First-principles data

formula; theory; remark; result
amorphous In92W8 oxide; r2SCAN+rVV10; a learned potential made the glass; "average Z*(In) 3.33 e; average Z*(O) -2.19 e; average Z*(W) 6.07 e"
glassy Zr0.51Si0.49OxNy (N/(N+O) = 0.33); r2SCAN+rVV10; a learned potential made the glass; "average Z*(N) -2.72 e; average Z*(O) -2.27 e; average Z*(Si) 3.50 e; average Z*(Zr) 4.78 e"
glassy Sn0.41Al0.26In0.18Zn0.15O1.63; r2SCAN+rVV10; a learned potential made the glass; "average Z*(Al) 2.89 e; average Z*(In) 3.24 e; average Z*(O) -2.03 e; average Z*(Sn) 4.00 e; average Z*(Zn) 2.16 e"
glassy Hf0.46La0.39Zr0.15O1.805; r2SCAN+rVV10; a learned potential made the glass; "average Z*(Hf) 4.85 e; average Z*(La) 4.24 e; average Z*(O) -2.56 e; average Z*(Zr) 4.92 e"
amorphous Si15As5Te50S30; r2SCAN+rVV10; "a learned potential made the glass; the alloy has partly unmixed"; "average Z*(As) 1.48 e; average Z*(S) -1.48 e; average Z*(Si) 2.59 e; average Z*(Te) -0.03 e"
amorphous Si92Al8 oxide; r2SCAN+rVV10; "a learned potential made the glass; the cells have voids"; "average Z*(Al) 2.59 e; average Z*(O) -1.61 e; average Z*(Si) 3.20 e"
amorphous Ge25Si22Se53; r2SCAN+rVV10; a learned potential made the glass; "average Z*(Ge) 1.44 e; average Z*(Se) -1.53 e; average Z*(Si) 2.12 e"
amorphous Al55B26Si19 oxynitride with 5% N; r2SCAN+rVV10; a learned potential made the glass; "average Z*(Al) 2.78 e; average Z*(B) 2.16 e; average Z*(N) -1.99 e; average Z*(O) -1.72 e; average Z*(Si) 3.15 e"
glassy Si0.61Al0.15Mg0.13B0.11OxNy (N/(N+O) = 0.45); r2SCAN+rVV10; a learned potential made the glass; "average Z*(Al) 2.70 e; average Z*(B) 1.97 e; average Z*(Mg) 2.09 e; average Z*(N) -2.18 e; average Z*(O) -1.86 e; average Z*(Si) 3.19 e"
glassy As38Ge31Se31; r2SCAN+rVV10; a learned potential made the glass; "average Z*(As) -0.20 e; average Z*(Ge) 1.98 e; average Z*(Se) -1.71 e"
amorphous B66Ba17Si17 oxide; r2SCAN+rVV10; a learned potential made the glass; "average Z*(B) 2.21 e; average Z*(Ba) 2.63 e; average Z*(O) -1.63 e; average Z*(Si) 3.23 e"
glassy Te0.75Si0.25; r2SCAN+rVV10; a learned potential made the glass; "average Z*(Si) 1.80 e; average Z*(Te) -0.60 e"